Computed values

LDA predicts that the (100) surface of Pd7CuP2 (I4/mmm) (3.9 Å film) (remark: doubtful) has a D(E) averaged from about 0.2 eV below to about 0.2 eV above E_F of 0.349 states/eV per atom.

optB86b-vdW gives Hf2TiSe4Te2 (C2/m) a D(E) averaged from about 0.2 eV below to about 0.2 eV above E_F of 0.274 states/eV per atom.

r²SCAN predicts that an Y(Al)⁰ center (12-fold site) in tetragonal Al5 Mn2 Y1 (I4/mmm, no. 139) (32-atom cell, from the pure elements) has a formation energy of 1.3 eV.

r²SCAN gives the (100) surface of Si2GeSn (P2/m) (6.7 Å film, hydrogen-capped) a z_max − z_min of the non-H nuclei in the slab of 4.243 Å and a smallest separation between two non-hydrogen atoms of 2.351 Å.

HSE06 gives a Se(Nb) center in cubic Al1 Nb1 O6 Sr2 (Fm-3m, no. 225) (1 in 4) a substitution energy of 9.9 eV.

AM05 predicts that a Cu(Al) center in D019 Ti3Al (1 in 12) (remark: doubtful: it includes the strain energy of another functional's geometry) has a substitution energy of 1.5 eV.

BLYP gives the (110) surface of TiRhCu (I4mm) (11.1 Å film) (remark: doubtful: it includes the strain energy of another functional's geometry) a surface energy γ of 1.2 J m-2.

HSE06 gives the monoclinic Ge2 Ni1 Pt1 (010) surface (P21/m, no. 11) (3.6 Å film) (remark: doubtful: it includes the strain energy of another functional's geometry) a surface energy γ of 1.2 J m-2.

GGA-PBEsol predicts that a V(O)⁰ center (next to 1 In and 2 Sc) in orthorhombic In1 Ir1 O8 Sc2 (Cmmm, no. 65) (24-atom cell, from the pure elements) has a formation energy of 1.2 eV.

HSE06 predicts that orthorhombic C2 V3 (Cmcm, no. 63) has a D(E) averaged from about 0.2 eV below to about 0.2 eV above E_F of 0.325 states/eV per atom.

GGA-PBEsol gives rhombohedral Ca4 S3 (R-3m, no. 166) (remark: without LO-TO splitting) an ω_max(Γ) of 286 1/cm.

PET-MAD-S 1.6 (machine-learned potential) predicts that Ga substituting for Sn in Li2Sn2Se3 (P-1) (1 in 10) has a substitution energy of 0.6 eV.

r²SCAN gives Pd2NiSiGe3 (Cm) a calculated density of 7.676 g/cm3, an average nearest-neighbor distance of 2.436 Å, a cell parameter a of 17.86 Å, a length of lattice vector b of 3.828 Å, a unit-cell edge length c of 6.598 Å and a β angle of the conventional unit cell of 97.02 degrees.

GGA-PBEsol predicts that the tetragonal ordered Mg0.2Hg0.8Se (100) surface (I-4m2, no. 119) (8.7 Å film) has a surface energy γ of 0.2 J m-2.

AM05 predicts that tetragonal Ba8 Mg1 (I4/mmm, no. 139) has a D(E) averaged from about 0.4 eV below to about 0.4 eV above E_F of 1.137 states/eV per atom.

r²SCAN predicts that monoclinic Ge2 Mg1 O3 (C2/m, no. 12) has a mean atomic volume of 14 A^3/atom.

HSE12s predicts that Sc9NbGe6 (P-31m) (far pair) (remark: doubtful: it includes the strain energy of another functional's geometry) has a binding energy E_b of the defect pair (negative for attraction) of -0.414 eV.

GGA-PBEsol gives tetragonal Br4 Cl1 Cs2 In1 (I4mm, no. 107) a mean atomic volume of 39 A^3/atom.

BLYP predicts that a Ta(Nb) center in β-W-type Nb3In (1 in 24) (remark: doubtful: the cells may differ in a second way, such as a distortion that only some of them made, so their differences needn't come from the stated change) has a D(E) averaged from about 0.4 eV below to about 0.4 eV above E_F of 1.275 states/eV per atom.

r²SCAN predicts that a boron-for-zinc substitution in orthorhombic RhZnMgO4 (Imma) (1 in every 4 substituted) has a D(E) averaged from about 0.4 eV below to about 0.4 eV above E_F of 0.240 states/eV per atom, a degree of spin polarisation around E_F of -55.35 %, a net magnetic moment of the simulation cell (spin only) of 2.989 μB and a largest atomic spin magnetic moment of 0.513 μB.

HSE06 predicts that monoclinic Ge4 S1 Sn2 Te5 (Cm, no. 8) (remark: doubtful: the cells may differ in a second way, such as a distortion that only some of them made, so their differences needn't come from the stated change) has a directional harmonic mean hole mass ⟨1/m_h*⟩⁻¹ of 0.691 m_e.

r²SCAN gives a (001)-cut slab of Rh1 Ta1 (about 11 Å thick ({0001} on the underlying hexagonal axes), with Cu for the outermost Rh) a D(E) averaged from about 0.2 eV below to about 0.2 eV above E_F of 0.963 states/eV per atom.

PET-OMAD-S (machine-learned potential) gives the (110) surface of NbP2 (C2/m) (6.0 Å film) a surface energy γ of 1.7 J m-2.

PET-OMAD-S (machine-learned potential) predicts that the (101) surface of Nb5Al3 (I4/mcm) (11.3 Å film) has a surface energy γ of 2.1 J m-2.